Computed values

According to DFT-LDA, polar orthorhombic (Pca21) ZrO2 with Ga on 6.25% of the cation sites and compensating vacancies on 1.56% of the O sites ((001)-oriented film at +1% biaxial strain, single Zr30Ga2O63 special quasirandom structure, lowest unconstrained polarization-switching path found for 32 formula units) (remark: not checked against measurements; the path passes a structure below both polar states) has a polarization reversal barrier of 21.6 meV per formula unit.

At the HSE06 on r²SCAN+rVV10 geometries level, polar orthorhombic (Pca21) Hf0.5Zr0.5O2 ((011) film, +2% biaxial strain, Hf16Zr16O64 SQS cell, homogeneous polarization switching via Pbcm with O crossing the cation planes) (remark: not checked against measurements) shows a polarization reversal barrier of 181.7 meV per formula unit.

According to HSE06 on r²SCAN+rVV10 geometries, polar orthorhombic (Pca21) HfO2 with Eu on 6.25% of the cation sites and compensating vacancies on 1.56% of the O sites (σ = 0, Hf30Eu2O63 SQS (one configuration), lowest path found for P reversal of 32 f.u., no constraint on the path) (remark: not checked against measurements) has a polarization reversal barrier of 59.8 meV per formula unit.

At the r2SCAN meta-GGA level, polar orthorhombic (Pca21) ZrO2 ((101) film at +2% biaxial strain, uniform polarization reversal with oxygen crossing the cation planes, through Pbcm) (remark: not checked against measurements) shows a polarization reversal barrier of 175.0 meV per formula unit and a half of the polarisation reversal 2P_s along the c-axis of 72.2 μC cm⁻².

According to r²SCAN+rVV10, polar orthorhombic (Pca21) Hf0.5Zr0.5O2 with Tm on 6.25% of the cation sites and compensating vacancies on 1.56% of the O sites (stress-free, one quasi-random Hf15Zr15Tm2O63 cell, uniform polarization reversal with the polar and spacer layers swapping roles) (remark: not checked against measurements; the band's highest image may be no saddle) has a polarization reversal barrier of 49.1 meV per formula unit.

At the r²SCAN+rVV10 level, polar orthorhombic (Pca21) Hf0.5Zr0.5O2 with Li on 6.25% of the cation sites and compensating vacancies on 4.69% of the O sites (unstressed, one Hf15Zr15Li2O61 SQS, uniform polarization inversion, SA-type oxygen displacement across the cation planes, Pbcm structure on the path) (remark: not checked against measurements; the polar phase is strongly distorted) shows a polarization reversal barrier of 169.3 meV per formula unit, a ΔE between final and initial polarization states, E_final − E_initial, with dopants kept on their original sites of 26.1 meV per formula unit and a half of the polarisation reversal 2P_s along the c-axis of 71.6 μC cm⁻².

According to HSE06 on r²SCAN+rVV10 geometries, polar orthorhombic (Pca21) HfO2 with Sc on 6.25% of the cation sites and compensating vacancies on 1.56% of the O sites (film orientation (111), biaxial strain +1%, one Hf30Sc2O63 SQS, switching path: uniform, polar ↔ spacer layer swap) (remark: not checked against measurements; may be too low, as this method's own top may lie elsewhere; another path to the same state is lower) has a polarization reversal barrier of 62.4 meV per formula unit.

According to r²SCAN+rVV10, Cd-doped wurtzite ZnS with Cd on 16.7% of cation sites (no applied stress, one quasirandom Zn40Cd8S48 supercell, single-domain homogeneous reversal by way of the h-BN-type structure) (remark: not checked against measurements) has a polarization reversal barrier of 318.7 meV per formula unit, a ΔE between final and initial polarization states, E_final − E_initial, with dopants kept on their original sites of 0.2 meV per formula unit and a half of the polarisation reversal 2P_s along the c-axis of 62.1 μC cm⁻².

At the r2SCAN meta-GGA level, anion-doped polar o-ZrO2 with 3.12% of the anion sites occupied by N and 1.56% of the O sites vacant as charge compensation ((001)-oriented film under 0% in-plane biaxial strain, Zr32O61N2 cell, homogeneous switching through the tetragonal structure) (remark: not checked against measurements) shows a polarization reversal barrier of 34.3 meV per formula unit, a ΔE between final and initial polarization states, E_final − E_initial, with dopants kept on their original sites of 11.4 meV per formula unit and a half of the polarisation reversal 2P_s along the c-axis of 47.4 μC cm⁻².

According to DFT-LDA, Be-doped wurtzite ZnO with Be on 8.33% of cation sites ((0001) epitaxial film, biaxial strain of -3%, alloy modelled by one Zn44Be4O48 SQS, spatially uniform P reversal passing through hexagonal BN-like layers) (remark: not checked against measurements) has a polarization reversal barrier of 370.8 meV per formula unit, a ΔE between final and initial polarization states, E_final − E_initial, with dopants kept on their original sites of 0.1 meV per formula unit and a half of the polarisation reversal 2P_s along the c-axis of 104.5 μC cm⁻².